| crystal | symmetry | system | method | remark | ΔE_sub [eV] |
|---|---|---|---|---|---|
| LiRh₂Si₂ | No. 127 | Ge dopant on a Si site (Ge_Si), 1 in 12 | r2SCAN | - | 0.7 |
| SiC | No. 8 | N dopant on a C site (N_C) (next to 2 C and 2 Si), 1 in 15 | PBE | - | -1.1 |
| Ge₅Si₉ | No. 160 | Sn dopant on a Ge site (Sn_Ge) (site 4 of 5), 1 in 15 | r2SCAN | - | 0.6 |
| Ti₂CrN₃ | No. 164 | Sn dopant on a Cr site (Sn_Cr), 1 in 4 | PET-OMat-S (machine-learned potential) | - | 3.6 |
| ordered Ge₀.₅Si₀.₅O₂ | No. 113 | Ga dopant on a Ge site (Ga_Ge), 1 in 4 | revTPSS | doubtful: it includes the strain energy of another functional's geometry | 1.1 |
| Cu2ZnSnS4 | I-4 | Al substituting for Sn, 1 in 4 | PBEsol | doubtful: it includes the strain energy of another functional's geometry | -1.5 |
| SnSiO4 | P-421m | Bi substituting for Sn, 1 in 4 | r2SCAN | - | 3.9 |
| Ti₂Ru₃RhAl₂ | No. 123 | Pd dopant on a Rh site (Pd_Rh), 1 in 4 | PBEsol | - | 0.5 |
| Ga₃NAs₂ | No. 156 | Si dopant on an As site (Si_As) (site 1 of 2), 1 in 8 | LDA | - | 1.0 |
| NaAlSi | P4/nmm | Ge substituting for Al, 1 in 8 | r2SCAN | - | 0.9 |
| ZnSb2O4 | P42/mbc | Cu substituting for Zn, 1 in 4 | PBE | - | 2.0 |
| ordered GaSe₀.₇₅S₀.₂₅ | No. 156 | Si dopant on a Ga site (Si_Ga) (site 1 of 4), 1 in 16 | PBE+D3(BJ) | - | 1.6 |
| Mg₄P₂Se | No. 123 | Sb dopant on a Mg site (Sb_Mg) (next to 2 P and 2 Se), 1 in 16 | PBEsol | doubtful: it includes the strain energy of another functional's geometry | 0.8 |
| Pt₂PbO₄ | No. 2 | Sn dopant on a Pt site (Sn_Pt) (site 3 of 4), 1 in 8 | PBE | doubtful: it includes the strain energy of another functional's geometry | -0.5 |
| W3MoSi8 | Cmmm | Fe substituting for W (site 1 of 2), 1 in 9 | SevenNet-0 (machine-learned potential) | - | 0.7 |
| KAuF₄ | No. 140 | O dopant on a F site (O_F), 1 in 16 | SevenNet-0 (machine-learned potential) | - | 2.6 |